crystal & symmetry & method & result \\
\hline
IrZnIn & Pmmm, orthorhombic & DFT-r2SCAN & minimum iridium–zinc bond distance d_min 2.58 Å; minimum iridium–indium bond distance d_min 2.72 Å \\
La8AsSe3S4 & R-3m, rhombohedral & r2SCAN+rVV10 & minimum lanthanum–sulfur bond distance d_min 2.92 Å; minimum lanthanum–arsenic bond distance d_min 3.02 Å; minimum lanthanum–selenium bond distance d_min 3.06 Å \\
K5AgBr6 & C2/m, monoclinic & r2SCAN+rVV10 & minimum silver–bromine bond distance d_min 2.96 Å; minimum potassium–bromine bond distance d_min 3.19 Å \\
Ba2Ca2BiSbS & I4mm & r2SCAN+rVV10 & minimum calcium–sulfur bond distance d_min 2.62 Å; minimum barium–sulfur bond distance d_min 3.13 Å; minimum calcium–antimony bond distance d_min 3.45 Å; minimum calcium–bismuth bond distance d_min 3.51 Å \\
La2ZrPd3Ge4 & P-4m2, tetragonal & DFT-r2SCAN & minimum palladium–germanium bond distance d_min 2.53 Å; minimum zirconium–germanium bond distance d_min 2.71 Å; minimum lanthanum–palladium bond distance d_min 3.30 Å \\
SrCu2Al5 & Immm, orthorhombic & DFT-r2SCAN & minimum copper–aluminum bond distance d_min 2.37 Å; minimum strontium–copper bond distance d_min 3.23 Å \\
Ta2V4Ga3C3 & C2/c & DFT-r2SCAN & minimum vanadium–carbon bond distance d_min 2.03 Å; minimum tantalum–carbon bond distance d_min 2.14 Å; minimum vanadium–gallium bond distance d_min 2.69 Å \\
C16H40As2N2Se6 & P-1, triclinic & r2SCAN+rVV10 & minimum carbon–hydrogen bond distance d_min 1.09 Å; minimum carbon–nitrogen bond distance d_min 1.51 Å; minimum arsenic–selenium bond distance d_min 2.30 Å; Se–Se nearest-neighbor distance 2.36 Å \\